| Formula | Functional | Remark | Distance to the nearest Ta atom (at its lowest site) [Å] | Height above the clean surface's outermost atom (at its lowest site) [Å] | Bader charge (at its lowest site) [e] | Magnitude of its Hirshfeld spin moment (at its lowest site) [μB] |
|---|---|---|---|---|---|---|
| single Cu adatom on Ta(110) with In in a quarter of its top layer | r2SCAN+rVV10 | the added element's arrangement is assumed | 2.58 | 1.36 | -0.44 | 0.00 |